DFT results

Li10Hg2S7 in Cm
functional: r2SCAN
formation energy from the elements: -1.23 eV per atom

KSnAs in P63mc
functional: PBE
calculated minimum direct energy gap: 0.45 eV

ZrOsInGa4 in P4/mmm, tetragonal
functional: r2SCAN
V/N: 18.0 Å3/atom

LiCdP in P63mc, hexagonal
functional: r2SCAN+rVV10
V/N: 18.6 Å3/atom

Cs2Sn2O3 in I213
functional: r2SCAN+rVV10
formation energy from the elements: -1.63 eV per atom

BeSe in P63/mmc
functional: r2SCAN
crystal density: 4.92 g/cc
formation energy ΔE_cp relative to the most competing phases: 565 meV per atom
cohesive energy (E_coh): 3.54 eV per atom
measured: BeSe (F-43m): cohesive energy 725 kJ/mol, or 3.76 eV per atom (heats of formation); BeSe (sphalerite, F-43m): density 4.315 g/cm³

Sr3UO6 (tristrontium uranate) in P21/c, monoclinic
functional: r2SCANh
calculated minimum direct energy gap: 3.58 eV
calculated E_g (with SOC): 3.23 eV
crystal density: 6.17 g/cc
formation energy ΔE_cp relative to the most competing phases: 6 meV per atom

ThPt6B3 in P-6m2, hexagonal
functional: r2SCAN
calculated energy band gap: 0.00 eV

CoFeO(AsO4) in C2/c, monoclinic
functional: r2SCAN+U
crystal density: 4.72 g/cc
formation energy ΔE_cp relative to the most competing phases: 17 meV per atom

Mg12ZrAl16 in I-43m
functional: PBEsol
formation energy from the elements: -0.01 eV per atom

Li4OI2 in I4/mmm
functional: PBE
crystal density: 3.49 g/cc
formation energy ΔE_cp relative to the most competing phases: 27 meV per atom
cohesive energy (E_coh): 3.21 eV per atom

RhMo(OH)6 in R3
functional: r2SCAN+U+rVV10
maximum on-site magnetic moment: 1.77 μ_B
saturation magnetisation μ_0M_s: 0.00 T
energy of the lowest non-ferromagnetic order relative to the ferromagnetic state: -4.3 meV per magnetic atom